Simulation summary

| compound | symmetry | case | functional | remark | result |
|---|---|---|---|---|---|
| Sr₂Pb (001) | Pnma, no. 62 | 20.2 Å thick | DFT-HSE06 | doubtful: the gap is so narrow that the bands may be crossed or inverted | calculated VBM–CBM gap 0.12 eV |
| Ti₃V₂Al | Cmmm, no. 65 | - | HSEsol | - | compression modulus 143 GPa |
| YInSn | P3m1, no. 156 | - | DFT-PBEsol | - | formation energy from the elements -0.47 eV per atom |
| D03 Cu₃Al | - | gallium-for-aluminum substitution (Ga_Al), on 1 of 8 sublattice sites | DFT-r2SCAN | - | lattice parameter a 5.784 angstrom; doped-site bond distance d_avg, averaged over the 8 nearest neighbours 2.497 angstrom; volumetric strain based on volume per atom 0.103 % |
| Sc6SbSe5 | C2/m | S substituting for Se (site 1 of 3), 1 in 20 | DFT-PBEsol | - | substitution energy E_sub -0.72 eV |
| MgAl2TiO6 | R3 | P substituting for O (site 1 of 2), 1 in 24 | DFT-HSE06 | - | substitution energy E_sub 8.90 eV |
| Ti₅Ru₄Rh (110) | P4/mmm, no. 123 | 4.3 Å thick | optB88-vdW | - | N(E) within ~0.2 eV of EF 0.655 states/eV per atom |
| Ca₄Mg (001) | P-42₁c, no. 114 | 11.5 Å thick | MEAM (force field) | - | specific surface energy 0.53 J/m^2 |
| TiReMoS₃Se₃ | Cm, no. 8 | - | rVV10 | - | formation energy from the elements -0.79 eV per atom |
| MgPb₄Se₅ (010) | C2/m, no. 12 | 8.4 Å thick | HSEsol | - | valence band maximum below the vacuum level 5.18 eV |
| Mg₄SnSb (101) | P4/mmm, no. 123 | 3.9 Å thick | BEEF-vdW | - | work function 3.13 eV |
| AgCuAlGaSe₄ | Pm, no. 6 | - | DFT-PBEsol | - | shear sound speed (polycrystalline) 2.003 km/s; Debye temperature from elastic constants 236.7 K |
| Ag2Te3 | Immm | - | r2SCAN+SOC | - | N(E) within ~0.2 eV of EF 0.270 states/eV per atom |
| ScBi₃Sb₂Te₉ | P3m1, no. 156 | tin-for-bismuth substitution (Sn_Bi) (site 3 of 3), on 1 of 9 sublattice sites | r2SCAN+D3(BJ) | - | calculated largest energy gap near the Fermi level 0.428 eV; calculated energy gap between occupied and unoccupied states 0.000 eV |
| FeSi-type PdAl | - | - | TM | doubtful | N(E) within ~0.4 eV of EF 0.231 states/eV per atom |
| Ti₂CSb | R-3m, no. 166 | - | DFT-PBEsol | - | compression modulus 139 GPa |
| Sr₃Ni | P6₃22, no. 182 | - | DFT-r2SCAN | - | ρ_calc 3.245 g/cc; average nearest-neighbor distance 2.982 angstrom; lattice parameter a 7.344 angstrom; lattice parameter c 7.046 angstrom; average bond length from Ni to its 6 closest atoms 2.982 angstrom |
| MgPt₃O₈ | R-3m, no. 166 | - | MACE-MPA-0+D3(BJ) (machine-learned potential) | - | Voigt–Reuss–Hill shear modulus 46.07 GPa; polycrystalline Young's modulus (Hill) 117.2 GPa; C11 244.3 GPa; C12 75.23 GPa; C13 44.96 GPa; C33 79.04 GPa |
| ScPd₂In₇ (100) | I4/mmm, no. 139 | 4.5 Å thick | DFT-r2SCAN | - | N(E) within ~0.2 eV of EF 0.638 states/eV per atom |
| ZrTiSe2Te2 | P2/m | sheet, 3 layers | TASK | - | N(E) within ~0.2 eV of EF 0.158 states/eV per atom |
| TiMo₃Se₂Te₆ | P3m1, no. 156 | chlorine-for-tellurium substitution (Cl_Te) (site 1 of 6), on 1 of 18 sublattice sites | rVV10 | - | N(E) within ~0.4 eV of EF 0.515 states/eV per atom |
| Sc₂SiSe (11-20) | R-3m, no. 166 | 5.7 Å thick | DFT (LDA) | - | work function 4.16 eV |
| Y4Au3Zn | P4/mmm | Mg substituting for Zn, 1 in 4 | DFT-r2SCAN | - | lattice parameter a 3.595 angstrom; lattice parameter c 14.32 angstrom; doped-site bond distance d_avg, averaged over the 14 nearest neighbours 3.317 angstrom; volumetric strain based on volume per atom 1.000 % |
| In₄Al₄P₆SbAs | Cm, no. 8 | - | optPBE-vdW | doubtful: it includes the strain energy of another functional's geometry | formation energy from the elements -0.35 eV per atom |